DFT results

crystal & symmetry & experimental value & functional & remark & formation energy from the elements [eV/atom] \\
\hline
Au3Pd3Nb2Mg4 & I4/mmm, #139 & - & r²SCAN+D3(BJ)+SOC & - & -0.5 \\
ScGeTe3 & P-31m, #162 & - & r²SCAN+D3(BJ) & - & -0.8 \\
beta-Ga2O3 & C2/m & formation enthalpy = -1080 kJ/mol (298 K) & SevenNet-0 (machine-learned potential) & - & -1.9 \\
RhSrGe3 & I4mm, #107 & - & r²SCAN+SOC & - & -0.6 \\
In3Ga2As2Bi3 & R3m & - & SevenNet-0 (machine-learned potential) & - & -0.1 \\
W8MoTa & P-1, #2 & - & PBEsol & - & -0.1 \\
WTi3CN & Imm2, #44 & - & SOGGA & doubtful: it includes the strain energy of another functional's geometry & -0.9 \\
AgNaAsCl6 & C2, #5 & - & SevenNet-l3i5 (machine-learned potential) & - & -0.8 \\
Zn7STe6 & R-3m & - & r2SCAN & - & -0.3 \\
CuCo2Ti3 & P4/mmm, #123 & - & r2SCAN & - & -0.3 \\
BaLaRu2Ge2 & P4mm & - & BEEF-vdW & - & -0.5 \\
Ti3Mo2Pt & P4/mmm & - & PBEsol & - & -0.4 \\
Ga3AlS2Te4 & P1, #1 & - & optB88-vdW & doubtful: it includes the strain energy of another functional's geometry & -0.5 \\
Sc2S2Te & P-3m1, #164 & - & PET-OMat-S (machine-learned potential) & - & -1.6 \\
AlCuHf & Immm, #71 & - & PET-OMAD-S (machine-learned potential) & - & -0.3 \\
Fr2Ag3Au3S4 & P-1 & - & BEEF-vdW & - & -0.5 \\